Computed values

Formula; Space group; System; Method; NQCC of ¹¹⁵In [MHz]; Quadrupolar asymmetry parameter ηQ; Site spin magnetisation (Voronoi-cell integration) [electrons]; Site-projected net spin of s character (PAW sphere) [electrons]; Np↑ − Np↓ in the atom's PAW sphere [electrons]; d-projected spin magnetization within the atom's PAW sphere [electrons]
bixbyite In2O3; Ia-3; Mg on In's site next to Zr on In's site, charge +1, spin 1/2, on the In site with 6 O at a mean 2.18 Å and the In site with 6 O at a mean 2.19 Å, about C1 symmetry, nucleus: In with 5 O at 2.09 to 2.19 Å, 2.58 Å from the atom with the most spin; HSE06; 147; 0.58; -0.005; -0.009; -0.008; 0.007